1. AgCuHgSiSe4 (space group I-4): PET-OMAD-S (machine-learned potential) cell volume per atom 23 Å³ per atom